r2SCAN meta-GGA run on NbMo6 (space group R-3m), +2.4% biaxial strain in the (0001) plane finished: average DOS within approximately ±0.2 eV of the Fermi level = 0.514 states/eV per atom, ΔE vs. the undeformed cell = 20.95 meV per atom, half-trace of the in-plane stress tensor (compression negative) = 8.906 GPa
GGA-PBEsol run on YZn2O6 (space group P-31m) (remark: doubtful: the cells may be in different spin or electronic states, so their differences needn't come from the stated change) finished: average DOS within approximately ±0.2 eV of the Fermi level = 1.469 states/eV per atom
GGA-PBEsol run on MnCo2In3 (space group P4/mmm) finished: average DOS within approximately ±0.2 eV of the Fermi level = 0.604 states/eV per atom, near-E_F spin polarization = -20.92 %, largest single-site spin moment (m_max) = 3.010 μB, E_MCA (positive: easy axis, negative: easy plane) = 0.091 meV per atom, magneto-crystalline anisotropy energy (MAE) per volume (positive values favour an easy axis) = 0.960 MJ/m³, orbital moment of the most magnetic element = 0.027 μB
WC run on Co3Ni4 (space group R3), +1.5% shear strain between [1-100] and [0001] finished: average DOS within approximately ±0.2 eV of the Fermi level = 1.117 states/eV per atom, near-E_F spin polarization = -71.76 %, largest single-site spin moment (m_max) = 1.643 μB
r2SCAN meta-GGA run on Mo3Ni5 (space group Pmm2) finished: average DOS within approximately ±0.2 eV of the Fermi level = 1.102 states/eV per atom
SCAN run on NbWAu8 (space group P4/m) finished: average DOS within approximately ±0.2 eV of the Fermi level = 0.854 states/eV per atom
vdW-DF-cx run on TaCo6Cu (space group P4/mmm), +3% uniaxial strain along [001] finished: average DOS within approximately ±0.2 eV of the Fermi level = 1.128 states/eV per atom, near-E_F spin polarization = -80.72 %, largest single-site spin moment (m_max) = 1.640 μB
DFT-LDA run on MgPt4Zn3 (space group I4/mmm) finished: average DOS within approximately ±0.2 eV of the Fermi level = 0.225 states/eV per atom
GGA-PBEsol run on L12 NbCo3, -1.6% uniaxial strain along [001] finished: average DOS within approximately ±0.2 eV of the Fermi level = 0.941 states/eV per atom, Fermi velocity averaged over the Fermi surface = 2.700 10⁵ m/s, ΔE vs. the undeformed cell = 2.661 meV per atom, axial stress under uniaxial loading (tensile positive) = -4.568 GPa
GGA-PBEsol run on Bi5As4Te (space group Immm), at 1 GPa finished: average DOS within approximately ±0.2 eV of the Fermi level = 0.343 states/eV per atom
optB88-vdW run on Sb2AsSe2 (space group C2/m) finished: average DOS within approximately ±0.2 eV of the Fermi level = 0.029 states/eV per atom
rMGGAC run on CdIrSn2 (space group Cmcm) finished: average DOS within approximately ±0.2 eV of the Fermi level = 0.310 states/eV per atom
MVS run on TiNb3CN3 (space group R3m), -3% biaxial strain in the (10-10) plane finished: average DOS within approximately ±0.2 eV of the Fermi level = 0.343 states/eV per atom
r2SCAN meta-GGA run on Y3PtZn2 (space group P-3m1) finished: average DOS within approximately ±0.2 eV of the Fermi level = 0.542 states/eV per atom
TASK run on Sc6S (space group P-31m) finished: average DOS within approximately ±0.2 eV of the Fermi level = 1.043 states/eV per atom
OFR2 run on VSi (space group Fm-3m) finished: average DOS within approximately ±0.2 eV of the Fermi level = 0.955 states/eV per atom, Fermi velocity averaged over the Fermi surface = 3.770 10⁵ m/s, energy difference ΔE with respect to the P213 phase = 460.3 meV per atom
TASK run on ordered Ga1.5Al0.5NAs (space group P3m1) finished: average DOS within approximately ±0.2 eV of the Fermi level = 0.058 states/eV per atom
BLYP run on TiFeGa (space group I4mm) finished: average DOS within approximately ±0.2 eV of the Fermi level = 0.597 states/eV per atom, Fermi velocity averaged over the Fermi surface = 2.142 10⁵ m/s, near-E_F spin polarization = 5.23 %, largest single-site spin moment (m_max) = 1.416 μB
r2SCAN meta-GGA run on Ti2Cd3 (space group Fdd2) finished: average DOS within approximately ±0.2 eV of the Fermi level = 0.649 states/eV per atom, near-E_F spin polarization = -7.69 %, largest single-site spin moment (m_max) = 1.050 μB
OFR2 run on rutile WO2 (space group P42/mnm), -1% biaxial strain in the (100) plane finished: average DOS within approximately ±0.2 eV of the Fermi level = 0.283 states/eV per atom, ΔE vs. the undeformed cell = 2.730 meV per atom, half-trace of the in-plane stress tensor (compression negative) = -3.817 GPa
SG4 run on SrIr2P2 (space group I4/mmm) finished: average DOS within approximately ±0.2 eV of the Fermi level = 0.378 states/eV per atom
HSE06 hybrid DFT run on Sr3C (space group Cmme), at 2 GPa finished: average DOS within approximately ±0.2 eV of the Fermi level = 0.695 states/eV per atom
GGA-PBEsol run on RuZrNbN2 (space group R3m), -3% uniaxial strain along [0001], other dimensions held finished: average DOS within approximately ±0.2 eV of the Fermi level = 0.586 states/eV per atom, ΔE vs. the undeformed cell = 15.62 meV per atom, axial stress under uniaxial loading (tensile positive) = -13.78 GPa
GGA-PBEsol run on Hf2Co2Ag (space group P4/mbm) finished: average DOS within approximately ±0.2 eV of the Fermi level = 0.862 states/eV per atom, modulus of rigidity (Hill average) = 57.45 GPa, Hill Young's modulus E_H = 154.2 GPa, C11 = 225.5 GPa, C12 = 123.9 GPa, C13 = 140.3 GPa